DFT results

We ran DFT (r2SCAN) on YPdSi2 (Pnma) and found that its formation energy is -0.9 eV per atom.